First-principles data

adsorbate-free InN(112̄0), reaction Mg (adatom) + In (top layer) → Mg (top layer) + In (adatom) (an adatom's exchange into the top layer), cell cross-section 1.40 nm² parallel to the surface | r²SCAN+rVV10 (remark: not checked against measurements) | ΔE_rxn -1.17 eV
reaction Ir(CH2CHCH2)3(g) + 1/2 [Al(N(CH3)2)3]2(g) → IrAl(s) + 3 CH3CHCH2(g) + 3 HCN(g) + 3 CH4(g) | optB88-vdW//rev-vdW-DF2 (remark: this method missed its lab check, putting depositions too far uphill) | E_elec(products) − E_elec(reactants) 1.49 eV | reaction free energy ΔG(T = 200 °C, p_i = 1 bar for each gas) -4.94 eV | reaction free energy ΔG(T = 300 °C, p_i = 1 bar for each gas) -6.15 eV | reaction free energy ΔG(T = 400 °C, p_i = 1 bar for each gas) -7.35 eV
neutral P atom interacting with a neutral Lu atom in vacuum, zero of energy at infinitely separated atoms, lowest electronic state obtained | scalar-relativistic PBE0 (remark: not checked against measurements) | interatomic potential at 0.25 Å 9969.1 eV | interatomic potential at 0.3 Å 6314.8 eV | interatomic potential at 0.35 Å 4211.7 eV | interatomic potential at 0.4 Å 2925.5 eV | interatomic potential at 0.45 Å 2082.8 eV | interatomic potential at 0.5 Å 1502.4 eV
α-quartz SiO2 (P3221), Ga on Si's site next to N on O's site, charge -1, spin 1/2, about C1 symmetry, nucleus: O with 2 Si at 1.60 to 1.62 Å, 2.68 Å from the atom with the most spin | PBEsol on HSE06 geometries | isotropic hyperfine interaction with the oxygen-17 nucleus -4.67 MHz | A_dip(¹⁷O) (A∥ = A_iso + 2A_dip) -1.70 MHz | C_Q(¹⁷O) -4.98 MHz | atomic spin population (Voronoi partitioning) 0.009 electrons
Hf₀.₅Zr₀.₅O₂:(Ga,F) in the polar Pca2₁ phase, 6.25% cation-site Ga and 3.12% anion-site F, σ = 0, Hf₁₅Zr₁₅Ga₂O₆₂F₂ SQS (one configuration), monodomain, direction 1 = longest axis, direction 3 = +P defined from the fluorite structure | r²SCAN (remark: not checked against measurements) | elastic tensor component C44 81 GPa | elastic tensor component C55 70 GPa | elastic tensor component C66 110 GPa
surface reaction AlH₂(ads) + NiCl₂(ads) → AlH₂Cl(ads) + NiCl(ads) on Al/Ni-terminated NiAl(110) | harmonic transition-state theory on rev-vdW-DF2 (remark: this method missed its lab check on barriers; the saddle is only one stage's, and another may be higher; DFT didn't follow the whole path) | log10 of the site-normalized forward rate constant in s⁻¹ at unit coverages, 200 °C 11.1 | log10 of the site-normalized forward rate constant in s⁻¹ at unit coverages, 300 °C 11.4 | log10 of the site-normalized forward rate constant in s⁻¹ at unit coverages, 400 °C 11.5 | log10 of the reverse rate constant in s⁻¹ at 300 °C, per site at unit coverages 9.0
SiBCN (amorphous, 8 at% H, model formula Si₂₈B₂₄N₅₄C₈H₁₀), reaction Si-N + NH3 → Si-NH2 + H-N of one molecule with one Si-N bond, mean of representative bonds, n = 3 | r²SCAN+rVV10 (remark: this method missed its lab check on reaction energies; the glass is a bond-switching model; this glass's gap and easiest reactions may be those of defects; many such bonds gave no path; at some sites the attacked bond doesn't fully break; at some sites the search may have missed a lower form) | overall reaction energy from the free gas molecule and guest-free glass to the product (negative if downhill) 2.68 eV
the gas-phase dissociative ionization e⁻ + GaH2(NMe3) → GaH(NMe3)⁺ + H + 2 e⁻ | ωB97M-V//ωB97X-D3(BJ) (remark: not checked against measurements) | thermochemical reaction threshold ΔE(0 K) 8.65 eV
gaseous V(OH), name: hydroxovanadium | ωB97M-V//ωB97X-D3(BJ) | multiplicity of the electronic ground state 5
TiB₂ (titanium boride) (P6/mmm, hexagonal), interstitial Ag atom (Agᵢ) | PBEsol on r²SCAN geometries (remark: not checked against measurements; may not be converged with the cell's size; it pushes an atom of B off its site) | E_sol(Ag) vs. bulk Ag 11.63 eV
amorphous phase of In-Ga-Zn-O with 1:1:2 cation stoichiometry, O atom (bonded to 1 In and 3 Zn; 2.99 Å from the defect) at interstitial H (charge -1; as H on metal; nearest metals Zn at 1.7 Å, Zn at 1.7 Å, Zn at 2.7 Å, In at 2.9 Å and Zn at 3.0 Å) | r²SCAN (remark: not checked against measurements; a learned potential made the glass; usually not the lowest form at this charge; without the cell's charged background, about 0.2 eV higher per unit of positive charge; with the core hole its sign may differ) | initial-state O 1s core-level binding energy shift relative to the O average in the defect-free film -0.01 eV | initial-state ΔBE(O 1s) vs. the same atom without the defect -0.07 eV
clean Co(0001), surface Co atom (bonded to 9 Co, and to O of the adsorbate; level with the adsorbate-free surface's top heavy atom; one of 3 alike) beside the adsorbed product of the step MoOCl4 → MoOCl3* + Cl*, adsorbed at an areal density of 1.19/nm² | RPBE ΔSCF on r²SCAN+rVV10 geometries (remark: its lab check passed, but had no case like this; the product may have lower forms; about the mean of a spin-split line) | cobalt 2p3/2 core-electron binding energy shift (ΔCEBE) from the same level in the substrate -0.10 eV